polar AbA BcB configuration of parallel bilayer WS2, biaxial strain ε = -1%, site order: bottom to top, uppercase = anion by rev-vdW-DF2 (remark: not checked against measurements) => valence-band maximum (VBM) vs. vacuum above the slab -5.661 eV, vacuum-aligned CBM (top-side vacuum reference) -4.184 eV
bilayer H-MoTe2 with 3R-type AbA BcB stacking, biaxial strain ε = +1%, site order: bottom to top, uppercase = anion by rev-vdW-DF2 with spin-orbit coupling (remark: not checked against measurements) => VBM at Γ relative to the vacuum level above -4.988 eV, layer 1 contribution to the VBM (layers counted from the bottom) 47 %, layer 2 contribution to the VBM (layers counted from the bottom) 53 %, vacuum-aligned CBM at K (top-side vacuum reference) -4.133 eV, fraction of the CBM state localized on layer 1 from the bottom 100 %, fraction of the CBM state localized on layer 2 from the bottom 0.00 %
a 4-layer stack of MoSi2N4 in AbBcBbA BcCaCcB AbBcBbA BcCaCcB stacking, sites lettered from the bottom, anions in capitals by DFT (LDA) (remark: not checked against measurements) => valence-band maximum (VBM) vs. vacuum above the slab -5.385 eV, vacuum-aligned CBM (top-side vacuum reference) -3.814 eV
AbC-AbC-stacked parallel HfSe2 bilayer, site letters run upward through the stack, cations lowercase and anions uppercase by DFT (LDA) (remark: not checked against measurements) => valence-band maximum (VBM) vs. vacuum above the slab -5.529 eV, vacuum-aligned CBM (top-side vacuum reference) -5.336 eV